Calculated properties

Ni (100) deposited on AlGaAs₂ (001) [zincblende (100)] by r2SCAN+rVV10 → closest atomic contact across the interface 2.30 Å, interface dipole Δ 0.398 eV
Sn (100) deposited on CoGe (100) by r2SCAN+rVV10 → W_sep 1.85 J m⁻², closest atomic contact across the interface 2.53 Å, contact potential -0.732 eV
PdTe (101̄0) deposited on NdZn (110) by r2SCAN+rVV10 → W_sep 2.39 J m⁻², closest atomic contact across the interface 2.51 Å, contact potential 1.53 eV
BeTe (110) deposited on tetragonal PbTiO₃ (100) by r2SCAN+rVV10 → W_sep 0.686 J m⁻², closest atomic contact across the interface 1.55 Å, interface dipole Δ 0.878 eV
LiCl (100) deposited on c-BN (100) by r2SCAN+rVV10 → W_sep 1.16 J m⁻², closest atomic contact across the interface 1.96 Å, interface dipole Δ -0.714 eV
SrCaSi (001) deposited on Rb₂Se₃ (110) by r2SCAN+rVV10 with HSE06 band edges → hole barrier from SrCaSi into Rb₂Se₃ 0.798 eV, electron barrier from Rb₂Se₃ into SrCaSi 0.0949 eV
TaN (101̄1) (P6̄2m) deposited on HoMg (100) by r2SCAN+rVV10 → W_sep 2.96 J m⁻², closest atomic contact across the interface 2.36 Å, contact potential 1.03 eV
Mg2Rh5AlB2 (P4/mbm) by r²SCAN → shear elastic modulus 103 GPa, Young modulus 263 GPa